Computed values

## FeBiLaCaO6 in Pc, #7
r²SCAN results
calculated band gap with spin-orbit coupling: 0.00 eV

## α-Al2O3 in R-3c, C on Al's site next to Ca on Al's site
HSE results
remark: C_Al–Ca_Al(-6) can rearrange into a lower defect; C_Al–Ca_Al(-6) has rearranged away from the named sites; the host may rearrange around C_Al–Ca_Al(-6); C_Al–Ca_Al(-6) may not be converged; the host may rearrange around C_Al(-3)
binding energy (positive if they attract) (C_Al(-3) + Ca_Al(-1) + 2 e⁻ → C_Al–Ca_Al(-6)): 0.73 eV

## HfSnS3 in Pnma, interstitial Hf
r2SCAN+rVV10 with HSE06 band edges results
remark: further charges may be stable
transition level above valence band (+4/+3): 0.82 eV
transition level below conduction band (+4/+3): 0.84 eV
transition level above valence band (+3/+2): 1.08 eV
transition level below conduction band (+3/+2): 0.59 eV
transition level above valence band (+2/+1): 1.37 eV
transition level below conduction band (+2/+1): 0.30 eV

## BeHgSe2 in Pna21, #33, small electron polaron
r²SCAN results
remark: no self-trapped carrier was found
trapping energy: 0.00 eV

## Ca3Ge2P4 in P21/c, #14, Se replacing P (SeP), 4e site at (0.0, 0.56, 0.75), most favorable growth conditions for the defect
r2SCAN with HSE06 band edges results
formation energy with Fermi level at valence band top (charge +1): 0.12 eV
formation energy with Fermi level at valence band top (charge -1): 2.72 eV

## SrN2O6(100) in Pa-3, #205, terminated by 2 O over N, O, Sr, O, N and O, from the bulk band edges
HSE results
electron affinity: 3.76 eV

## Ba2Si3O8(001) in P21/c, #14, terminated by O over Ba, 2 O, BaSi, O, 2 O, Si, 2 O, Si, Si, 2 O, Si, 2 O, O, BaSi and O
r²SCAN results
filled surface states above valence top: 1.98 eV
empty surface states below conduction bottom: 1.46 eV
tensile surface stress averaged over directions: -0.5 N/m

## SrBa2TeO6 in R-3, #148, vanadium replacing Te
HSE results
remark: further charges may be stable
transition level above valence band (+1/-1): 1.85 eV
transition level below conduction band (+1/-1): 3.43 eV
transition level above valence band (-1/-2): 3.45 eV
transition level below conduction band (-1/-2): 1.83 eV

## SnCuLa3S7(11-20) in P63, #173, terminated by La over La and 2 S, from the bulk band edges
r²SCAN results
electron affinity: 2.07 eV

## rutile (TiO2), Mg replacing Ti next to Nb replacing Ti (MgTi–NbTi)
HSE results
remark: sensitive to the host's soft mode; shallow levels aren't counted
lowest stable charge: -1 e

## ordered Mg0.5Cd0.5Te in I-42d, #122, Cd antisite on the Mg site (CdMg), in the growth regime where the defect forms most readily
r2SCAN+rVV10 with HSE06 band edges results
formation energy with Fermi level in mid gap: 0.00 eV

## La2O3, Cu migration by the interstitial mechanism, hexagonal, charge +1
RPA+ on r2SCAN's orbitals results
remark: this method missed its lab check
migration barrier (within the (0 0 1) plane): 0.48 eV